Calculated properties

monoclinic chromium tetraphosphide [C2/m, no. 12] / DFT-r2SCAN / P–P nearest-neighbor distance: 2.18 Å / NN Cr–P separation: 2.34 Å
trigonal FeNpBr6 [P-31m, no. 162] / DFT-HSE06 / calculated minimum vertical gap between the valence and conduction bands: 2.77 eV